Within r2SCAN+rVV10, Cl_Te (site 1 of 2) in W2SSeTe2 (P3m1, trigonal) (1 in 8) is found to have a unit cell dimension a of 3.355 Å, a unit cell dimension c of 13.48 Å, an average of the 3 shortest interatomic distances from the doping site of 2.490 Å and a per-atom volume change ΔV/V_0 of -1.679 %.